## Pt2AgSn4 (space group R-3m)
LDA results
DOS near E_F (about ±0.4 eV): 0.360 states/eV per atom

## YGe2TaO8 (space group I-4m2)
SevenNet-l3i5 (machine-learned potential) results
Hill shear modulus: 77.96 GPa
polycrystalline Young's modulus (Hill): 205.1 GPa
C11: 327.0 GPa
C12: 71.36 GPa
C13: 119.5 GPa
C33: 412.7 GPa

## Au2K2Te4Zr (space group C222)
SCAN+rVV10 results
effective mass of electrons: 0.26 m_0

## CuSbTe (space group P213), substitutional Br on the Te site (BrTe), sublattice concentration 1/8
r2SCAN results
substitution energy: -0.1 eV

## SrPdSi3 (space group I4mm)
r2SCAN+SOC results
DOS near E_F (about ±0.4 eV): 0.312 states/eV per atom

## Al3RhSc3Si2 (space group P-62m), substitutional Cd on the Al site (CdAl), sublattice concentration 1/9
PBEsol results
DOS near E_F (about ±0.4 eV): 0.344 states/eV per atom

## Ba3In2As4 (space group C2/m), (010) surface, 8.8 Å film
r2SCAN results
electron affinity χ: 3.1 eV

## Ag2GeHgS2Se2 (space group Fmm2), (110) surface plane, film thickness 14.4 Å
r2SCAN+SOC results
remark: doubtful: it includes the strain energy of another functional's geometry
surface energy: 0.4 J/m²